DFT results

Compound, Symmetry, Method, E_f [eV/atom]
LaNi4Cd, Pmma, DFT-r2SCAN, -0.2